crystal & symmetry & theory & result \\
\hline
C18H10FeN6Ni & Pnnm & r²SCAN+rVV10 & hole mass (along c) 2.1 m_e; hole mass (along a) 2.5 m_e \\
SnBa4Sb4 & No. 137 & r²SCAN+rVV10 & hole mass (in the ab plane) 0.47 m_e; hole mass (along c) 2.1 m_e \\
TaRhO4 & No. 13 & r2SCAN & hole mass (at 20° from [101]) 0.91 m_e; hole mass (along b) 2.0 m_e; hole mass (at 13° from [10−1]) 8.6 m_e \\
AuCoF6 & No. 2 & r²SCAN+U+rVV10 & hole mass (at 12° from the normal to the ac plane) 1.2 m_e; hole mass (at 15° from [10−1]) 45 m_e \\